Compound  Space group  System  Theory  Remark  Result
Al4TeSe2S  P3m1, trigonal  neutral Se vacancy (site 1 of 2), pure-element reservoirs, 32-atom supercell  r²SCAN+D3(BJ)  doubtful: it includes the strain energy of another functional's geometry  formation energy 3.89 eV
NiPd2IrGe2  P-4m2, tetragonal  neutral Ir-on-Ni antisite, pure-element reservoirs, 24-atom supercell  GGA-PBE  -  formation energy 1.15 eV
AlBNP  P-6m2  neutral B-on-P antisite, 48-atom cell, from the pure elements  PET-OMat-S+D3(BJ) (machine-learned potential)  -  formation energy 1.54 eV
MoTiN  I41md, tetragonal  -  DFT-LDA  doubtful: it includes the strain energy of another functional's geometry  formation energy -1.13 eV/atom
Co3Pt4Fe  P-4m2, tetragonal  -  GGA-PBE  -  net magnetic moment 1.17 μB/atom
GaCsS2-mC16  C2/c, monoclinic  neutral S vacancy, 32-site supercell  GGA-PBEsol  -  theoretical widest gap near the Fermi level 2.278 eV; theoretical gap between filled and empty levels 2.278 eV
BaAlBTiO6  R3  -  GGA-PBEsol  -  mean electron effective mass 1.97 m_e
W2Ni  I4/mmm  (101) surface, 8.9 Å film  GGA-PBEsol  -  work function 4.08 eV
ordered In0.75Ga0.25S  Pm, monoclinic  -  GGA-PBEsol  -  volume 22.2 Å³/atom
ScVSe2Te2  P-6m2  P substituting for Se, 1 in 8  PET-OMat-S (machine-learned potential)  doubtful: it includes the strain energy of another functional's geometry  substitution energy 0.68 eV
ZrHfC  Pmn21, orthorhombic  (100)-oriented surface, slab thickness = 8.3 Å  r²SCAN  -  density of states within about 0.2 eV of the Fermi level 0.605 states/eV per atom
Al3ScO6  R3, rhombohedral  -  rigid-ion Morse (force field)  -  transverse speed of sound in a polycrystal 5.289 km/s; elastic Debye temperature 839.3 K
Hf2SSe2Te  Pm, monoclinic  free-standing 2D crystal, 4 ML  r²SCAN+rVV10  -  cleavage energy 0.29 J/m2
CuZnO2  -  (110) film, about 8 Å thick ({110} on the underlying tetragonal axes), with Mg for the outermost Cu  GGA-PBEsol  -  largest spin moment on one atom 0.551 μB
ordered Si0.5Ge0.25Sn0.25  P-4m2, tetragonal  neutral Si-on-Sn antisite, 32-site supercell  r²SCAN  -  theoretical widest gap near the Fermi level 0.448 eV; theoretical gap between filled and empty levels 0.448 eV
WSnS4  -  free-standing 2D crystal  rev-vdW-DF2  -  work function 6.11 eV
YSc2InN4  P4/mmm  C substituting for N (next to 2 In and 4 Sc), 1 in 16  GGA-PBEsol  doubtful  substitution energy 3.58 eV
Bi3SbSe2Te4  -  free-standing 2D crystal  PBE+D3(BJ)  doubtful  electron affinity 4.73 eV
MnPtSb  F-43m  Ga substituting for Sb, 1 in 8  GGA-PBEsol  -  density of states within about 0.4 eV of the Fermi level 0.333 states/eV per atom; net spin moment of the cell 30.29 μB; largest spin moment on one atom 3.792 μB
antifluorite Mg2Sn  Fm-3m  -  RPBE  doubtful  density of states within about 0.2 eV of the Fermi level 0.075 states/eV per atom
BiVS2Se2  Pm  -  vdW-DF-C09  doubtful  density of states within about 0.2 eV of the Fermi level 0.207 states/eV per atom
ZnMg3SeS3  Pm-3m, cubic  -  GGA-PBEsol  doubtful: the cell and its end members may not have kept one structure  energy of mixing from Mg3ZnS4 and Mg3ZnSe4 in the Pm-3m structure 29.12 meV/atom
Sr2MgH6  P-3m1  (10-10) surface, 18.7 Å film  GGA-PBE  doubtful: it includes the strain energy of another functional's geometry  surface energy 0.66 J/m2
Ca3AsPO8  R3m  -  revTPSS  doubtful: it includes the strain energy of another functional's geometry  formation energy -2.57 eV/atom